Simulation summary

- Ni, gold on a lattice site (AuNi), 1 in 27: LDA density of states within about 0.4 eV of the Fermi level 1.508 states/eV per atom, spin polarisation near the Fermi level -62.56 %, largest spin moment on one atom 0.665 μB
- HfZrH4 in Imma, neutral H vacancy (next to 6 H, 3 Hf and 1 Zr), 24-atom cell: r²SCAN+D3(BJ) density of states within about 0.4 eV of the Fermi level 0.215 states/eV per atom
- LiCuZr4S8 in I-4m2, neutral copper antisite on the sulfur site (CuS) (next to 1 Li and 3 Zr), 28-atom cell: RPBE density of states within about 0.4 eV of the Fermi level 0.427 states/eV per atom
- CrSi2-type HfSn2, substitutional titanium on the hafnium site (TiHf), 16.7% Ti: PBEsol density of states within about 0.4 eV of the Fermi level 0.441 states/eV per atom
- ZrN in P63/mmc: r2SCAN density of states within about 0.4 eV of the Fermi level 0.258 states/eV per atom
- Mn3AlC in Pm-3m: PBE density of states within about 0.4 eV of the Fermi level 0.814 states/eV per atom, spin polarisation near the Fermi level -29.38 %, largest spin moment on one atom 1.198 μB [observed: ordered moment 1.25 μB (perovskite type, for Mn)]
- rock-salt HfN in Fm-3m: PBEsol density of states within about 0.4 eV of the Fermi level 0.295 states/eV per atom
- LaYAl4 in F-43m: PBE density of states within about 0.4 eV of the Fermi level 0.568 states/eV per atom
- SnGe3 in P3m1, neutral Ge vacancy (next to 4 Ge), 36-atom cell: PBE density of states within about 0.4 eV of the Fermi level 0.218 states/eV per atom
- Si3C in P-4m2, substitutional antimony on the silicon site (SbSi) (next to 4 Si), 8.33% Sb: r2SCAN density of states within about 0.4 eV of the Fermi level 0.122 states/eV per atom
- TaWS4, two-dimensional crystal: r2SCAN density of states within about 0.4 eV of the Fermi level 0.374 states/eV per atom
- K2Na2Pb2P3N in Fmm2: PBE density of states within about 0.4 eV of the Fermi level 0.377 states/eV per atom
- Pt6LiPd3 in Pm: PBEsol density of states within about 0.4 eV of the Fermi level 1.172 states/eV per atom, energy of mixing from Pt3Pd2 and Pt3Li2 in the R-3m structure -23.52 meV/atom
- cubic Laves phase CaAl2: PBEsol density of states within about 0.4 eV of the Fermi level 0.520 states/eV per atom
- Nb3CN2 in P-6m2, neutral N vacancy, 24-atom cell: PBEsol density of states within about 0.4 eV of the Fermi level 0.369 states/eV per atom
- NbWSe4 in P-6m2, substitutional vanadium on the tungsten site, 1 in 4: r²SCAN+D3(BJ) (remark: doubtful) density of states within about 0.4 eV of the Fermi level 0.499 states/eV per atom